When atomic silicon adsorbed on the (111) surface of copper [Fm-3m] (Si adsorbed at the A-type step (close-packed, square microfacet) of unreconstructed (557), terrace width 12.4 Å, 7.6 Å of step per Si, coordinated to 2 Cu at the step foot, 2 at the step edge and 1 on the terrace) is calculated with PBEsol (remark: converged only to about 0.04 eV), the change in work function (Φ − Φ_clean) is 0.14 eV.